1. CH3CHCHC* → CH2CHCHC* + H* on Ru(10-11): optB88-vdW//rev-vdW-DF2 (remark: the same calculation in rev-vdW-DF2 missed its lab check) activation energy from the adsorbed reactant 0.40 eV